DFT results

HSE06+rVV10 on r2SCAN+rVV10 geometries run on one Fe atom on free-standing pristine monolayer 1H-MoTe2 (remark: the same calculation in r2SCAN+rVV10 missed its lab check) finished: binding energy (at its deepest site, against the free atom, positive if bound) = 2.69 eV, energy relative to the free atom (at the transition state for passing through) = -0.68 eV
transition-state theory on r2SCAN+rVV10 run on NH2/NH-terminated amorphous Si3N4 (4.3 NH2/nm², 4.3 NH/nm²), RuO4 adsorbed on a full inhibitor layer of acetylacetone (enol) (bound by Hacac + NH2* → C5H7O2* + NH3; 3.4 per nm²), less one molecule per cell,, 1.16 nm² supercell (remark: not checked against measurements; one patch of a glass that a learned potential made; the slab has a lower form; with estimated vibrations) finished: Arrhenius activation energy of molecular desorption (250 °C) = 0.51 eV, log10 of the prefactor of molecular desorption in s⁻¹ (250 °C) = 15.4, log10 of the rate constant of molecular desorption in s⁻¹ (150 °C) = 9.2, log10 of the rate constant of molecular desorption in s⁻¹ (250 °C) = 10.4, log10 of the rate constant of molecular desorption in s⁻¹ (350 °C) = 11.2
r²SCAN run on 2H-aluminum nitride finished: distance from Al to N (the 3 nearest N) = 1.89 Å, stretching force constant between Al and N (the 3 nearest N) = 9.0 eV/Å², distance from Al to N (the 4th nearest N) = 1.90 Å, stretching force constant between Al and N (the 4th nearest N) = 8.2 eV/Å²
r2SCAN ΔSCF run on amorphous 1:1:2 indium-gallium-zinc oxide, O atom (of a hydroxyl; neighbours Zn at 1.97 Å (which has 6 O), Ga at 2.17 Å (5 O), In at 2.22 Å (5 O); H at 1.000 Å; 1.0 Å from the defect) at interstitial H (charge -1; as a hydroxyl; nearest metals Zn at 2.5 Å, Zn at 2.5 Å, Zn at 2.6 Å, Ga at 2.7 Å and In at 2.8 Å) (remark: a learned potential made the glass; metals trap two of the electrons, and in HSE06 such forms are almost never as stable as charge +1; includes a lasting rearrangement of the glass; without the cell's charged background, about 0.2 eV higher per unit of positive charge) finished: core-level O 1s binding-energy shift (relative to its element's mean in the defect-free film) = 0.34 eV
RPBE//rev-vdW-DF2 run on conversion of adsorbed CH3CH(CH3)NC(CH3)NC(CH2)CH2 and adsorbed oxygen into adsorbed CH3C(CH3)NC(CH3)NC(CH2)CH2 and adsorbed OH on Cu(111) finished: activation barrier from the separately adsorbed reactants = 0.90 eV
HSE06-D3(BJ)//r2SCAN+rVV10 with a ωB97M-V cluster correction run on silicon (001)-2x1 passivated with hydrogen except at the sites involved, reaction SnCl2(g) → SnCl2* (addition to dangling bonds; the Sn atom bridges the two sites) at the two atoms of one dimer (bare Ge and bare Ge), 2.36 nm² supercell (remark: not checked against measurements; one of the step's bonds has already formed) finished: adsorption energy before reaction (negative if bound) = -1.32 eV
transition-state theory on r2SCAN-D4//PBE0-D3(BJ) run on gas-phase reaction Si(NMe2)3(OiPr) → SiH(NMe2)3 + Me2CO (remark: not checked against measurements) finished: log10 of the high-pressure rate constant in s⁻¹ (200 °C) = -17.2, log10 of the high-pressure rate constant in s⁻¹ (300 °C) = -11.8, log10 of the high-pressure rate constant in s⁻¹ (400 °C) = -8.1
r²SCAN run on 4H-silicon carbide in P63mc, V_{C}–H_{i}, 4H polytype, charge 0, Cs symmetry, atom: the defect's H, with 2 Si as neighbours finished: bond angle Si-H-Si = 162 degrees
ωB97M-V//ωB97X-D3(BJ) run on the gas-phase dissociation GeCl(OH)3⁺ → GeCl(OH)2 + OH⁺ (remark: not checked against measurements) finished: dissociation energy at 0 K = 6.26 eV
HSE06 on r2SCAN geometries run on I2 stacking fault on (0001) in a random wurtzite Ga0.833In0.167N alloy, no solute enrichment or depletion (remark: the same calculation in r2SCAN missed its lab check) finished: fault energy = 78.3 mJ/m²
r²SCAN run on iridium in Fm-3m, unsupported (110) film with a thickness of 0.68 nm, made, 5-atomic-layer film with current flowing along [001] at 300 K (remark: not checked against measurements; magnetic here, unlike the bulk, perhaps spuriously; functionals differ widely on its moments) finished: ballistic conductance per width (Fermi level shifted by -0.2 eV) = 12.0 G₀/nm, ballistic conductance per width (Fermi level shifted by -0.1 eV) = 11.7 G₀/nm, ballistic conductance per width (Fermi level shifted by +0.1 eV) = 12.4 G₀/nm, ballistic conductance per width (Fermi level shifted by +0.2 eV) = 13.6 G₀/nm
rev-vdW-DF2 run on single Re atom on freestanding pristine monolayer 1H-TaS2 (remark: the same calculation in r2SCAN+rVV10 missed its lab check) finished: energy relative to bulk Re (at its deepest site) = 1.85 eV, energy relative to bulk Re (at the transition state for passing through) = 4.64 eV